Computed values

r²SCAN gives GaSc$_2$In$_2$N$_5$ in C2/m, No. 12 an incompressibility of 201 GPa.

rVV10 gives ZrPt$_2$S$_3$Se$_3$ in P3m1, No. 156 an incompressibility of 45 GPa.

PBEsol gives LaCu2BiO2S2 in P4mm an incompressibility of 94 GPa.

PBEsol predicts that Ta$_2$WRu in Fm$\bar{3}$m, No. 225 has an incompressibility of 274 GPa.

PET-OMAD-S (machine-learned potential) gives Ti$_4$Pt$_4$Sn$_3$Si in Amm2, No. 38 an incompressibility of 148 GPa.

PET-MAD-S 1.6 (machine-learned potential) predicts that YPt$_3$P in P4mm, No. 99 has an incompressibility of 157 GPa.

PBEsol gives Cs2K2OIBr in I4mm an incompressibility of 12 GPa.

PET-MAD-S 1.6 (machine-learned potential) predicts that TaNb$_3$ in P2/m, No. 10 has an incompressibility of 111 GPa.